DFT results

a freestanding corundum-type Ga2O3 (α phase, R-3c) nanosheet with (0001) faces and a thickness of 6 cation layers (hkl in the 5.0 × 5.0 × 13.4 Å cell setting, 1 H2O/22 Å² adsorbed on each face) was studied in r2SCAN on r2SCAN+rVV10 geometries (remark: not checked against measurements), where its energy relative to the bulk β (C2/m) phase and free H2O at 0 K equals 109.7 meV per cation and its energy of the crystal that it was cut from relative to the bulk β (C2/m) phase equals 28.6 meV per cation.